crystal  space group  case  functional  remark  harmonic average of the effective mass of holes over crystal directions [m₀]
C5H10N10O2  P-1  at 0.5 GPa  r2SCAN+D3(BJ)  doubtful: the cell isn't fully relaxed  4.556